DFT results

Ta₈PdSe (P4/nmm, tetragonal) by DFT-PBE => magnetic moment 0.00 μB/atom